1. MgZnO₂ in space group Pmc2₁ doped to 1.3×10²¹ cm⁻³ with Ta on the Mg sublattice (6.25% of sites), ordered alloy, periodic array of neutral dopants, at the undoped r2SCAN lattice, site symmetry 1, no spin-orbit coupling: DFT-r2SCAN (remark: the same calculation in HSE06 missed its lab check; another form is close in energy, and other methods may prefer it) Fermi level relative to the valence band maximum 3.857 eV, shift of the absorption edge to higher energy 1.211 eV, m*e,opt 0.650 m0, unscreened plasma frequency 1.68 eV
2. ZnSe (F-43m) with 6.25% of the Zn atoms replaced by Al (1.4×10²¹ cm⁻³), periodic charge-neutral doping, pristine r2SCAN lattice constants, SOC not included: TASK on r2SCAN geometries (remark: the same calculation in HSE06 missed its lab check; the sampled k-points may miss some valleys) Fermi level relative to the valence band maximum 4.000 eV, shift of the absorption edge to higher energy 1.324 eV, m*e,opt 0.432 m0, unscreened plasma frequency 2.09 eV
3. cubic SrTiO3 (Pm-3m) with Y on 12.5% of the Sr sites (2.1×10²¹ cm⁻³), periodic array of neutral dopants, at the undoped r2SCAN lattice, no spin-orbit coupling: LAK on r2SCAN geometries (remark: the same calculation in HSE06 missed its lab check; forms that distort the whole host were lower) Fermi level relative to the valence band maximum 2.918 eV, m*e,opt 0.850 m0, unscreened plasma frequency 1.84 eV
4. MgZnO₂ in space group Pmc2₁ with 3.12% Mo substitution on the Zn sublattice, 6.6×10²⁰ cm⁻³, ordered alloy, periodic array of neutral dopants, at the undoped r2SCAN lattice, site symmetry 1, no spin-orbit coupling: DFT-r2SCAN (remark: the same calculation in HSE06 missed its lab check; another form is close in energy, and other methods may prefer it) Fermi level relative to the valence band maximum 3.386 eV, shift of the absorption edge to higher energy 0.734 eV, m*e,opt 0.467 m0, unscreened plasma frequency 1.40 eV
5. InSb (F-43m) at a substitutional S doping level of 4.5×10²⁰ cm⁻³ (Sb-site dopant fraction x = 3.12%), regular array of uncharged dopant atoms, r2SCAN+rVV10-optimized cell of the undoped host, spin-orbit effects omitted: LAK on r2SCAN geometries (remark: the same calculation in HSE06 missed its lab check; the Fermi level is uncertain; the sampled k-points may miss some valleys) Fermi level relative to the valence band maximum 1.184 eV, shift of the absorption edge to higher energy 0.915 eV